{"compound": "InBiSb2S3Te3", "space_group": "Cm", "system": "Cm-ordered, unlike-pair fraction 100%", "method": "HSE06+D3(BJ)", "remark": "doubtful: it includes the strain energy of another functional's geometry", "total-energy difference E − E(ordered Pm) [meV atom⁻¹]": -0.291}
{"compound": "Zn2SSe", "space_group": "Pmn21", "method": "r2SCAN", "total-energy difference E − E(ordered Pm) [meV atom⁻¹]": -1.933}
{"compound": "In3GaTeSe2S", "space_group": "P1", "method": "rev-vdW-DF2", "total-energy difference E − E(ordered Pm) [meV atom⁻¹]": 9.299}
{"compound": "Al3GaGe4Se4", "space_group": "R-3m", "method": "PET-OMat-S (machine-learned potential)", "remark": "doubtful: it includes the strain energy of another functional's geometry", "total-energy difference E − E(ordered Pm) [meV atom⁻¹]": -7.547}
{"compound": "Y2CuAgSe4", "space_group": "C2/m", "system": "C2/m-ordered, unlike-pair fraction 0%", "method": "r2SCAN", "total-energy difference E − E(ordered Pm) [meV atom⁻¹]": 4.447}
{"compound": "BaSrH2Br4", "space_group": "P1", "system": "P1-ordered, unlike-pair fraction 58%", "method": "HSE06", "total-energy difference E − E(ordered Pm) [meV atom⁻¹]": 5.068}
{"compound": "In3GaAl2Sb6", "space_group": "Cm", "system": "Cm-ordered, unlike-pair fraction 67%", "method": "HSE06", "total-energy difference E − E(ordered Pm) [meV atom⁻¹]": 0.263}
{"compound": "V2Se3SH2", "space_group": "R3m", "method": "LDA", "remark": "doubtful: it includes the strain energy of another functional's geometry", "total-energy difference E − E(ordered Pm) [meV atom⁻¹]": -1.610}
{"compound": "TlInSn2Bi2", "space_group": "Cm", "method": "r2SCAN", "remark": "doubtful: it includes the strain energy of another functional's geometry", "total-energy difference E − E(ordered Pm) [meV atom⁻¹]": -2.529}
{"compound": "Mg2ZnHgTe4", "space_group": "Amm2", "method": "HSE06", "total-energy difference E − E(ordered Pm) [meV atom⁻¹]": -0.573}
{"compound": "MoW3Te8", "space_group": "P-1", "method": "r2SCAN+D3(BJ)-ATM", "remark": "doubtful: it includes the strain energy of another functional's geometry", "total-energy difference E − E(ordered Pm) [meV atom⁻¹]": -0.185}
{"compound": "Ba2SrCaSe3S", "space_group": "C2/m", "system": "C2/m-ordered, unlike-pair fraction 42%", "method": "optB88-vdW", "remark": "doubtful: it includes the strain energy of another functional's geometry", "total-energy difference E − E(ordered Pm) [meV atom⁻¹]": -0.023}
{"compound": "MgZnO2", "space_group": "Cm", "method": "r2SCAN", "total-energy difference E − E(ordered Pm) [meV atom⁻¹]": 0.824}
{"compound": "Au2InSb", "space_group": "P-1", "method": "TM", "remark": "doubtful: it includes the strain energy of another functional's geometry", "total-energy difference E − E(ordered Pm) [meV atom⁻¹]": 2.364}
{"compound": "Pb3GeSe4", "space_group": "R-3m", "method": "N12", "remark": "doubtful: it includes the strain energy of another functional's geometry", "total-energy difference E − E(ordered Pm) [meV atom⁻¹]": -6.876}
{"compound": "Na2MgZrSeS3", "space_group": "C2/m", "system": "C2/m-ordered, unlike-pair fraction 50%", "method": "HSE06", "total-energy difference E − E(ordered Pm) [meV atom⁻¹]": -5.691}
{"compound": "La2Fe2SiGe3", "space_group": "P-1", "method": "HISS", "remark": "doubtful: it includes the strain energy of another functional's geometry", "total-energy difference E − E(ordered Pm) [meV atom⁻¹]": 80.56}
{"compound": "VMo3B4", "space_group": "Cmc21", "system": "Cmc21-ordered, unlike-pair fraction 50%", "method": "HSE06", "remark": "doubtful: it includes the strain energy of another functional's geometry", "total-energy difference E − E(ordered Pm) [meV atom⁻¹]": 5.653}
{"compound": "Hf3ZrO8", "space_group": "P-1", "method": "B3LYP", "remark": "doubtful: it includes the strain energy of another functional's geometry", "total-energy difference E − E(ordered Pm) [meV atom⁻¹]": -0.197}
{"compound": "Hg4Se3S", "space_group": "Cm", "method": "r2SCAN+D4", "remark": "doubtful: it includes the strain energy of another functional's geometry", "total-energy difference E − E(ordered Pm) [meV atom⁻¹]": 0.276}
{"compound": "HfWO5", "space_group": "C2/m", "system": "Cm-ordered, unlike-pair fraction 86%", "method": "r2SCAN", "total-energy difference E − E(ordered Pm) [meV atom⁻¹]": -84.79}
{"compound": "Pt2S3Te", "space_group": "C2/m", "method": "PET-OMAD-S (machine-learned potential)", "remark": "doubtful: it includes the strain energy of another functional's geometry", "total-energy difference E − E(ordered Pm) [meV atom⁻¹]": -4.766}
{"compound": "Sc3RhGaAl2SnGe", "space_group": "Ima2", "method": "rev-vdW-DF2", "remark": "doubtful: it includes the strain energy of another functional's geometry", "total-energy difference E − E(ordered Pm) [meV atom⁻¹]": 1.940}
{"compound": "K2MgZrSe3S", "space_group": "C2/m", "system": "C2/m-ordered, unlike-pair fraction 50%", "method": "HSE06", "total-energy difference E − E(ordered Pm) [meV atom⁻¹]": 12.01}